HfSeS/BiITe bilayer / r2SCAN+rVV10 with HSE06 band edges (remark: this method failed a lab check: barrier for holes) / hole barrier from the lower sheet into the upper: 0.335 eV
monoclinic BaBiO3(111) on a tetragonal AgAlSe2(101) substrate / r2SCAN+rVV10 / work of separation: 1.48 J/m² / shortest distance across: 1.71 Å / interface dipole: -1.47 eV
Fm-3m Pt(100) on Fm-3m SrS(100) / r2SCAN+rVV10 with HSE06 band edges (remark: this method failed a lab check: a barrier's change between two metals on one substrate) / electron barrier: 1.56 eV / hole barrier: 1.85 eV
P63/mmc NbSe2(0001) on P4/nmm Ta2Se(001) / r2SCAN+rVV10 / work of separation: 0.556 J/m² / shortest distance across: 3.27 Å / contact potential: 2.03 eV
GaS/HfNI bilayer / r2SCAN+rVV10 with HSE06 band edges / electron barrier from the lower sheet into the upper: 0.329 eV
cubic SrTiO3(100) on a cubic SrSe(100) substrate / r2SCAN+rVV10 / work of separation: 0.662 J/m² / shortest distance across: 2.54 Å / interface dipole: 0.222 eV
trigonal SrZn2P2(10-11)/cubic GaAs(100) heterointerface, coincidence cell 3 / r2SCAN+rVV10 with HSE06 band edges / valence offset (film less substrate): -0.0688 eV / conduction offset (film less substrate): 0.0708 eV
β-AlGaO3/β-Al1.25Ga0.75O3 on β-AlIn0.25Ga0.75O3(001) / a dielectric-dependent hybrid+SOC (remark: this method failed a lab check: barrier for holes) / hole barrier from the first layer into the second: 0.0982 eV
Cr(110)–MgF2(101) (rutile type) interface / r2SCAN+rVV10 / spacing: 1.92 Å
rhombohedral YOF(0001)/m-LaVO4(001) heterointerface / r2SCAN+rVV10 with HSE06 band edges / valence offset (film less substrate): 0.378 eV / conduction offset (film less substrate): 1.92 eV
cubic PbF2(111)/t-HfO2(101) heterointerface / r2SCAN+rVV10 with HSE06 band edges / valence offset (film less substrate): -0.152 eV / conduction offset (film less substrate): -1.03 eV
tetragonal TaO2(110) on a hexagonal AlN(11-20) substrate / r2SCAN+rVV10 / shortest distance across: 1.81 Å / interface dipole: 0.615 eV
D03 LaMg3(100) on a cubic ScPd3(100) substrate / r2SCAN+rVV10 / work of separation: 3.02 J/m² / shortest distance across: 2.47 Å / contact potential: -1.36 eV
ε-Cu15Si4(100) on a δ-TaNi3(010) substrate / r2SCAN+rVV10 / work of separation: 4.25 J/m² / shortest distance across: 2.20 Å / contact potential: -0.0317 eV